Simulation summary

Calculations on an O atom (bonded to 2 In and 2 Ga at 1.85 to 2.39 Å) in InGaZnO4 quenched into the amorphous state at 3 K ps⁻¹ (defect-free, quenched sample 3) with r²SCAN (remark: such values missed their lab check; a learned potential made the glass; the sign means little, as η is near 1) yield a C_Q(¹⁷O) of -3.17 MHz and an electric field gradient asymmetry parameter of 1.